{"formula": "Ge2As2Te5", "sg": "P-3m1", "case": "neutral missing tellurium atom (v_Te) (next to 3 As), supercell of 36 atoms", "xc": "rVV10", "remark": "doubtful: the moment doesn't fit the electron count, so bands are partly filled on this k-mesh", "calculated gap between filled and empty levels [eV]": 0.000}
{"formula": "SnSiGe2S4Se4", "sg": "Pm", "xc": "optB88-vdW", "density of states within about 0.4 eV of the Fermi level [states/eV per atom]": 0.168}